First-principles data

Task: estimate the PBE result for the (11-20) surface of ZrSiC2 (P63mc) (8.2 Å film).
Answer: VBM depth below vacuum 3.42 eV

Q: What does LDA give for an atomically thin sheet of alpha-Bi₂Se₃ (3-layer stack)?
A: The VBM depth below vacuum is 5.61 eV.

Q: What does PBEsol give for the (100) surface plane of In₂GaP₃ (No. 119) (film thickness 10.1 Å)?
A: The VBM depth below vacuum is 5.14 eV.

Q: What does r²SCAN give for a film with its surfaces parallel to the (111) planes of SrF₂ (approximately 10 Å thick, with Cl on the outermost F sites)?
A: The VBM depth below vacuum is 8.99 eV.